Simulation summary

| compound | space group | case | functional | remark | result |
|---|---|---|---|---|---|
| Al5As2Sb3 | Cm, no. 8 | - | DFT-PBEsol | - | bulk modulus 60 GPa |
| Cu2CdSiS3Se | Cm, no. 8 | Te atom occupying a S lattice site (site 1 of 2), 1 in every 12 substituted | DFT (LDA) | doubtful: it includes the strain energy of another functional's geometry | substitution energy E_sub 1.36 eV |
| Cu2HgGeSSe3 | Cm | (010) surface, 8.0 Å film | DFT (LDA) | doubtful: it includes the strain energy of another functional's geometry | surface formation energy 0.63 J/m² |
| Zn6Se5Te | Cm, no. 8 | - | hybrid DFT (HSE06) | - | calculated maximum gap around the Fermi energy 1.934 eV; calculated energy of the lowest unoccupied state relative to the highest occupied state 1.934 eV |
| Au8Ga2Sb | C2/m, no. 12 | (110)-oriented surface, slab thickness = 7.5 Å | PET-OMAD-S (machine-learned potential) | doubtful: the cells may differ in a second way, such as a distortion that only some of them made, so their differences needn't come from the stated change | surface formation energy 0.75 J/m² |
| K2CoV2O7 | P-42_1m, no. 113 | - | PBEsol+U | - | maximum local spin moment 2.731 μB |
| Lu5ScRu4Al2 | I4/mmm | - | DFT-PBEsol | - | heat of formation -0.45 eV/atom |
| GdNi4As2 | P4_2/mnm, no. 136 | (100)-oriented surface, slab thickness = 3.6 Å | SevenNet-l3i5 (machine-learned potential) | - | surface formation energy 1.38 J/m² |